Computed values

Ti3SnO8 (space group P2); the RPA on the rivals' mixture (on r2SCAN's orbitals); ΔE_RPA relative to the competing phase mixture: 5 meV per atom